Computed values

* (0001) face of ruthenium with 25% of its hcp hollows filled by oxygen in a 2×2 superstructure, surface Ru atom (bonded to H and 9 Ru; 1.2 Å below the adsorbate-free surface's top heavy atom; one of 2 alike) beside reacted SiH3(NMe2) (split into C2H7NSi (on Ru) and 2 × H (on Ru)), coverage = 0.99/nm2: r2SCAN+rVV10 (remark: other products may be lower) Ru-H bond distance 1.88 Å, smallest bond length d(Ru–Ru) 2.56 Å, length of the longest ruthenium–ruthenium bond 2.72 Å